DFT results

formula & symmetry & method & remark & result \\
\hline
Sr2ScCrAsO3 & P4/nmm & DFT-r2SCAN & has imaginary modes & most imaginary phonon frequency -54 cm-1; highest phonon frequency 726 cm-1 \\
AlSiS & R-3m & HSE06+SOC & - & undoped conductivity over relaxation time (900 K) 0.0015 ×10¹⁸ per Ω m s \\
Mg2InTaO6 (magnesium indium tantalum oxide) & R3 & DFT-r2SCAN & - & mean phonon frequency (Mg) 325 cm-1; mean phonon frequency (In) 175 cm-1; mean phonon frequency (Ta) 179 cm-1; mean phonon frequency (O) 452 cm-1 \\
SrMg(SO4)2 & R-3 & DFT-r2SCAN & - & rms displacement along one axis at 0 K (Sr) 0.046 Å; rms displacement along one axis at 0 K (Mg) 0.052 Å; rms displacement along one axis at 0 K (S) 0.041 Å; rms displacement along one axis at 0 K (O) 0.060 Å \\
C15 LaIr2 & - & DFT-r2SCAN & - & highest phonon energy 23 meV \\
Bi3InTe6 (bismuth indium telluride) & R3m & r²SCAN and r²SCAN+rVV10 & - & static dielectric constant 75.8 \\
Ba3Ti2TaO9 & P-3m1 & r²SCAN+U & - & calculated band gap with spin-orbit coupling 0.00 eV \\
RhPS4 & P-1 & r²SCAN+rVV10 & - & mean on site force constant (Rh) 258 N/m; mean on site force constant (P) 365 N/m; mean on site force constant (S) 170 N/m \\